First-principles data

When a Ga atom (bonded to 4 O; 2.89 Å from the defect) at an O vacancy (charge +2; the missing O was bonded to 1 In, 1 Ga and 1 Zn; nearest metals Zn at 2.0 Å, In at 2.3 Å, Ga at 2.9 Å, Zn at 3.2 Å and Ga at 3.3 Å) in amorphous InGaZnO4 of low density (4.75 g/cm³) is calculated with DFT (r2SCAN) (remark: not checked against measurements; a learned potential made the glass; without the cell's charged background, about 0.2 eV higher per unit of positive charge; with the core hole its sign may differ), the initial-state Ga 1s binding-energy shift (relative to its element's mean in the defect-free film) is 0.78 eV and the initial-state Ga 1s binding-energy shift (relative to the same atom without the defect) is 0.34 eV. We ran r2SCAN-D4//ωB97X-D3(BJ) on the gas-phase dissociative ionization e⁻ + triazole → C2H2N3⁺ (SMILES C1=NC=N[N]1) + H + 2 e⁻ (parent molecule: 1,2,4-triazole) (remark: a ground state's spin is unsure) and found that its thermochemical threshold energy at 0 K is 14.58 eV. We ran PBEsol ΔSCF on r2SCAN+rVV10 geometries on an N atom (bonded to 2 C and Sn) of intact adsorbed Sn(NMe2)4 on bare NiAl(110) (coverage 1.08 per nm²) (remark: not checked against measurements; partly dissociated, with a bond stretched by over 18%; the hole is probably overscreened in this small cell; a charge-transfer final state, so the main line may lie higher) and found that its core-level N 1s binding-energy shift (relative to N bonded to 2 C and Sn in gaseous Sn(NMe2)4, after adding the adsorbate-free surface's work function) is -0.50 eV. We ran hybrid DFT (HSE06) on a Si dangling bond (backed by three Si, a model of the Pb1 centre) near the interface of SiO2 on Si(001) under 1.5% biaxial compression (Si side of interface 1, d = 1.0 Å) (remark: one site in one model) and found that its net spin moment (charge state 0) is 1 μB, its length of the Si atom's shortest bond, to Si (charge state 0) is 2.299 Å, its intrinsic atomic orbital (IAO) charge of the Si atom (charge state 0) is -0.11 e and its largest Hirshfeld spin of one atom, on Si (charge state 0) is 0.56 μB. We ran harmonic free energies on optB88-vdW//rev-vdW-DF2 on CO overlayer on CoSi₂(110) with both Co and Si exposed (A = 1.21 nm²) (remark: not checked against measurements; rough, and ignores reactions) and found that its equilibrium coverage (200 °C, under 10 Pa of CO) is 4.9 per nm², its equilibrium coverage (300 °C, under 10 Pa of CO) is 4.9 per nm² and its equilibrium coverage (400 °C, under 10 Pa of CO) is 4.9 per nm². We ran rev-vdW-DF2 on the reaction H2* → 2 H* on Ir(111) precovered with 9.7 O per nm² (1.03 nm² cell) (remark: the barrier may be too high, as the path starts above the reactants' lowest state; a stray imaginary mode, so a lower structure may lie near; the layer rearranges into a higher form than its reference, and a lower one may exist; the search may have missed a lower arrangement of the layer; DFT didn't follow the whole path) and found that its H-H distance in the transition state (breaking bond) is 0.76 Å, its magnitude of the transition state's imaginary frequency (rigid slab) is 179 cm-1, its net Bader charge on the adsorbate in the transition state is 0.04 e and its zero-point correction to the forward barrier is -0.01 eV. When the elementary step CHCHCHCHC* + * → CHCHCHC* + CH* on Si-terminated TiSi₂(111) in the C54 phase is calculated with optB88-vdW//rev-vdW-DF2 (remark: the same calculation in rev-vdW-DF2 missed its lab check; the surface itself rearranges), the activation barrier from the adsorbed reactant is 1.34 eV. We ran hybrid DFT (HSE06) on C on Al's site next to a vacancy of Al in α-Al2O3 in R-3c (charge 0, spin 1, about C1 symmetry, nucleus: O with 3 Al at 1.87 to 1.99 Å, with the most spin) (remark: the ground state is unsure) and found that its principal ¹⁷O hyperfine value (smallest in size) is 34.7 MHz, its principal ¹⁷O hyperfine value (middle in size) is 34.8 MHz, its principal ¹⁷O hyperfine value (largest in size) is -148 MHz and its core-polarization part of the isotropic ¹⁷O hyperfine coupling is 51.3 MHz. When the basal Shockley partial with an angle of 30° between its Burgers vector and line direction in gallium nitride in P6₃mc, No. 186 (Burgers vector 1/3⟨1-100⟩, line along ⟨11-20⟩, glide plane (0001), core structure: Ga core: glide set, with its core atoms paired along the line; N core: glide set, unreconstructed, dipole array with cores 15 Å apart) is calculated with DFT (r2SCAN) (remark: not checked against measurements; the cell has little or no gap, so it may not be converged), the shortest Ga-N bond (at the Ga core) is 1.90 Å, the longest Ga-N bond (at the Ga core) is 2.02 Å and the Ga-Ga bond length (at the Ga core) is 2.65 Å. When adsorbed atomic Cl on the (111) surface of Cu in Fm-3m (unreconstructed, with the A step (close-packed, with a square microfacet), on the vicinal (557) surface with terraces 12.4 Å wide, one Cl per 7.6 Å of step) is calculated with RPBE on rescaled PBEsol geometries (remark: not checked against measurements), the binding energy to the step (from its best terrace site to its best step site, positive if it gathers at steps) is 0.38 eV, the change in the step energy per length (on moving the Cl from the terrace to the step) is -49 meV/Å, the log10 of the ratio of its best step site's occupancy to its best terrace site's (dilute Boltzmann estimate at 25 °C) is 6.5, the log10 of the ratio of its best step site's occupancy to its best terrace site's (dilute Boltzmann estimate at 200 °C) is 4.1 and the log10 of the ratio of its best step site's occupancy to its best terrace site's (dilute Boltzmann estimate at 400 °C) is 2.9. We ran PBE0-D3(BJ)//ωB97X-D3(BJ) on the gas-phase dissociation TiMeCl → TiCl + CH3 (remark: not checked against measurements) and found that its bond dissociation energy at 0 K is 2.65 eV. We ran hybrid DFT (HSE06) on near-interface oxygen vacancy in a-Al₂O₃/a-InGaZn₄O₇ (d = 2.6 Å from interface 2 into a-InGaZn₄O₇, local coordination 3 × In) (remark: one site in one model; this method missed its lab check) and found that its isotropic In-115 hyperfine coupling of the atom with the most spin (charge state +1) is 1192.4 MHz.